First-principles data

RuRh8 [I4/mmm, #139] by PET-OMAD-S (machine-learned potential) -> bulk modulus K 280 GPa
Zr3CrAl3Si2 [P-62m, #189] by r2SCAN -> elastic modulus C13 88.03 GPa, elastic modulus C33 214.6 GPa, elastic modulus C44 101.9 GPa, largest single-site spin moment (m_max) 2.474 μ_B, Hill-averaged Poisson ratio 0.248, longitudinal acoustic velocity (polycrystalline average) 6.814 km/s
Zr2ZnAl [Pmmm, #47] by MACE-MPA-0 (machine-learned potential) -> bulk modulus K 101 GPa
Mg2CuGaSe4 [Ama2, #40] by HSE06 -> calculated band gap Eg 1.2 eV